[r²SCAN] amorphous Si50Y40Li10 oxide (remark: a learned potential made the glass): static dielectric constant ε_0 = 9.23
[r²SCAN] a-HfSrOxNy (Hf:Sr = 72:28, O:N = 82:18) (remark: a learned potential made the glass): static dielectric constant ε_0 = 18.7
[r²SCAN] a-Sn0.08Ge0.26Te0.21Se0.45 (remark: a learned potential made the glass): static dielectric constant ε_0 = 19.6
[r²SCAN] a-Ta0.5Sr0.27Hf0.18Si0.05O1.98 (remark: a learned potential made the glass): static dielectric constant ε_0 = 15.5
[r²SCAN] amorphous Ge44Sb6Te29Se21 (remark: a learned potential made the glass): static dielectric constant ε_0 = 29.2
[r²SCAN] a-HfZrOxNy (Hf:Zr = 54:46, O:N = 50:50) (remark: a learned potential made the glass): static dielectric constant ε_0 = 27.4
[r²SCAN] a-AlHfLaYOxNy (Al:Hf:La:Y = 44:24:21:11, O:N = 70:30) (remark: a learned potential made the glass): static dielectric constant ε_0 = 17.8
[r²SCAN] a-Zr0.49Hf0.28Ta0.23O2.115 (remark: a learned potential made the glass): static dielectric constant ε_0 = 21.8
[r²SCAN] a-Ti0.49Hf0.28Ta0.23O2.115 (remark: a learned potential made the glass): static dielectric constant ε_0 = 22.7
[r²SCAN] a-In0.82Mg0.18O1.41 (remark: a learned potential made the glass): static dielectric constant ε_0 = 16.0
[r²SCAN] a-Al0.77La0.23O1.5 (remark: a learned potential made the glass): static dielectric constant ε_0 = 12.9
[r²SCAN] a-Al0.27Hf0.26Ta0.24Nb0.23O2.1 (remark: a learned potential made the glass): static dielectric constant ε_0 = 14.7
[r²SCAN] a-Ta0.74Si0.26O2.37 (remark: a learned potential made the glass): static dielectric constant ε_0 = 11.8
[r²SCAN] amorphous Zr74Si26 oxide (remark: a learned potential made the glass): static dielectric constant ε_0 = 16.6
[r²SCAN] a-Zr0.63Hf0.3Al0.07O1.965 (remark: a learned potential made the glass): static dielectric constant ε_0 = 20.7
[r²SCAN] amorphous Si17Te83 (remark: a learned potential made the glass): static dielectric constant ε_0 = 22.1